Computed values

Within r2SCAN+rVV10, the band of the symmetric Si-C stretch of CH3 bonded to Si (mixed with the symmetric Si-O stretch of O bonded to two Si; one mode per cell) at the reacting site before the step O-SiMe3* + [AlMe2(OiPr)]2 → O-Al2Me3(OiPr)2* + SiMe4 (earlier: SiMe3(NMe2) binds at O-H and loses NMe2 as HNMe2) on α-cristobalite SiO2(101) with a single-silanol density of 4.9 nm⁻² (1.6 nm² supercell) is found to have an average length of the bonds undergoing the stretching vibration of 1.860 Å and a Cartesian harmonic force constant k coupling the two atoms along their bond of 15.3 eV/Å².